Simulation summary

| Crystal | Space group | Theory | Remark | Mixing energy relative to TiNi₂Si₆ and ZrNi₂Si₆ in the Immm structure [meV/atom] |
|---|---|---|---|---|
| ordered Zr₀.₅Ti₀.₅Ni₂Si₆ | C2/m | HSE06 hybrid DFT | doubtful: it includes the strain energy of another functional's geometry | 10.24 |